Calculated properties

ordered Ba0.75Ca0.25O (#38) by r²SCAN -> formation energy -2.77 eV per atom
BaNd2NiO5 (#71) by HSE06 -> bulk modulus in HSE06 132 GPa, shear modulus in HSE06 63 GPa, Young's modulus in HSE06 164 GPa
TiSnO4 (#65) by derived from HSE06, and from the study of self-trapping (r2SCAN, with the carrier's self-interaction removed), with any spin-orbit correction -> calculated band gap, with any spin-orbit shift, less the depth of the self-trapped hole's level 2.00 eV
Ga2SiSe (#122) by HSE06 -> formation energy -0.31 eV per atom